Computed values

crystal, symmetry, system, theory, remark, heat of formation [eV per atom], expt.
orthorhombic AgCu2Sn, Pmn2_1, -, PET-OMAD-S (machine-learned potential), -, 0.02, -
tetragonal Ga3P2As, I-4m2, -, PW91, doubtful: it includes the strain energy of another functional's geometry, -0.36, -
tetragonal HfZrSiGeO8, I-4m2, -, SevenNet-l3i5+D3(BJ) (machine-learned potential), -, -2.90, -
Ge3Sn, P-3m1, -, r²SCAN, doubtful: it includes the strain energy of another functional's geometry, 0.06, -
tetragonal FeSe, P4/nmm, "2D slab, 1 layer thick", DFT-LDA, doubtful: it includes the strain energy of another functional's geometry, -0.29, -
monoclinic BiS2, C2/m, -, SevenNet-0 (machine-learned potential), -, -0.25, -
scheelite LuVO4, -, -, GGA-PBE, doubtful: it includes the strain energy of another functional's geometry, -2.95, -
tetragonal Cr2In, I4/mmm, -, r2SCAN+rVV10, doubtful: it includes the strain energy of another functional's geometry, 0.42, -
rhombohedral KPd2O3, R-3m, -, GGA-PBE, -, -0.77, -
rhombohedral AuAg, R-3m, -, SevenNet-0 (machine-learned potential), -, -0.04, "Ag0.5Au0.5 (alloy, Fm-3m): formation enthalpy = -0.95 kcal/mol, or -0.0412 eV/atom (solid solution)"
rhombohedral LaAlSe3, R3c, -, SevenNet-0 (machine-learned potential), -, -1.29, -
BiSbSe2Te, -, 2D slab, MACE-MPA-0 (machine-learned potential), -, -0.28, -